Compound, Case, Method, Remark, Result
Si on Hf's site near the interface of HfO2/SiO2 on Si(001), "1.9 Å into the amorphous HfO2 from interface 3, the second interface of SiO2 with HfO2, at a site bonded to 6 O, Fermi level at the VBM of Si, against Si and hcp Hf", HSE06, one site in one model; a hybrid's energy for a metal is a doubtful reference; not checked against measurements, defect formation energy in charge state 0 2.74 eV
SiH₂CH₃ adsorbed on Ru/Si-terminated CsCl-type RuSi(110) precovered with 14.4 Si per nm², lateral cell area: 0.97 nm², r²SCAN+rVV10//rev-vdW-DF2, the same calculation in rev-vdW-DF2 missed its lab check on clean surfaces; the surface itself rearranges, "ΔEf (vs. CH₄(g), SiH₄(g), H₂(g)) -0.12 eV; shift in adsorption energy vs. the clean surface (positive if weaker) 1.13 eV"
interstitial O near the interface of amorphous La2O3 on amorphous SiO2, "3.2 Å into the amorphous La2O3 from interface 1, bonded to 4 La + 1 O at charge +2, bonded to 4 La at charge -2, Fermi level at the VBM of amorphous La2O3, against O2 molecules", r²SCAN, one site in one model; includes a wider rearrangement of the stack; the defect moves or rebonds away from this site; not converged with the cell's size; not checked against measurements, defect formation energy in charge state +2 -1.96 eV; defect formation energy in charge state +1 -0.74 eV; defect formation energy in charge state 0 -0.25 eV
N-precovered Ir(111) (3.9 N per nm²) with adsorbed CCH₂CH₂C, lateral cell area: 1.03 nm², RPBE//rev-vdW-DF2, the same calculation in rev-vdW-DF2 missed its lab check on clean surfaces, ΔE_form (ref. CH₄(g) and H₂(g)) 4.81 eV; shift in adsorption energy vs. the clean surface (positive if weaker) 0.79 eV
F at an interstitial site in amorphous In-Ga-Zn oxide (In:Ga:Zn = 3:1:2 at. ratio), "site where it relaxes to a fluoride ion in the -1 charge state, d(F–In) = 2.27, 2.28, 2.44 Å, EF = EC, μ_F = ½E(F₂)", HSE06 (relaxed in HSE06), a learned potential made the glass; not checked against measurements; one site in one model; includes a lasting rearrangement of the glass, formation energy in charge state -1 -2.86 eV
O at an interstitial site in amorphous In-Ga-Zn oxide (In:Ga:Zn = 1:4:1 at. ratio), "site stable as a peroxide at charge 0, O coordinated by Ga (1.90 Å) and Zn (2.00 Å), its partner O by Ga (2.00 Å) and Ga (2.18 Å), with EF at the CBM and the chemical potential taken from ½O₂", HSE06 (relaxed in HSE06), "a learned potential made the glass; not checked against measurements, and a related check on crystals missed; one site in one model; a lower form exists", formation energy in charge state -2 -2.19 eV
carbon interstitial near the interface of nitrided SiO₂ on polar 4H-SiC surfaces, "0.6 Å into the amorphous SiO2 from interface 2, the C face, (000-1), of 4H-SiC against nitrided SiO2, bonded to 2 C at charge +2, bonded to 1 C + 3 Si at charge -2, Fermi level at the VBM of 4H-SiC, against graphite", r²SCAN, one site in one model; its depth differs with its charge; not checked against measurements, defect formation energy in charge state -2 8.36 eV
interstitial oxygen near the interface of SiO₂ on Si₃N₄, "3.0 Å into the amorphous SiO2 from interface 1, bonded to 2 Si at charge 0, bonded to 2 Si at charge -2, Fermi level at the VBM of amorphous Si3N4, against O2 molecules", r²SCAN, one site in one model; its depth differs with its charge; not checked against measurements, defect formation energy in charge state -1 1.96 eV
V_Si near the interface of SiO₂ on strain-relaxed Si₀.₂₅Ge₀.₇₅(001), "1.0 Å into the Si0.25Ge0.75 from interface 1, at a site bonded to 1 Ge + 1 O + 2 Si, Fermi level at the VBM of Si0.25Ge0.75, against Si", r²SCAN, one site in one model; includes a wider rearrangement of the stack; not converged with the cell's size; not checked against measurements, defect formation energy in charge state -2 2.92 eV
cyclo[C(O)CCHCHCHCCHCH] adsorbed on Rh(100), -, r²SCAN+rVV10//rev-vdW-DF2, the same calculation in rev-vdW-DF2 missed its lab check, "ΔEf (vs. H₂O(g), CH₄(g), H₂(g)) 8.99 eV"
interstitial H near the interfaces of the Si(001)/SiO₂/ZrO₂ stack, "0.4 Å into the amorphous ZrO2 from interface 2, the first interface of SiO2 with ZrO2, bonded to 1 O at charge +1, bonded to 2 Zr at charge -1, Fermi level at the VBM of Si, against H2 molecules", r²SCAN, one site in one model; its depth differs with its charge; not checked against measurements, defect formation energy in charge state -1 0.59 eV
amorphous gallium zinc oxide (Ga:Zn = 5:1 in atomic ratio) with interstitial oxygen, "site where it relaxes to a peroxide ion in the 0 charge state, one O coordinated to Ga at 1.92 and 2.02 Å, the other to Zn at 1.99 Å and Ga at 2.05 Å, Fermi level at the CBM, relative to ½O₂", HSE06, "a learned potential made the glass; not checked against measurements, and a related check on crystals missed; one site in one model", formation energy in charge state 0 1.57 eV; formation energy in charge state -2 -2.24 eV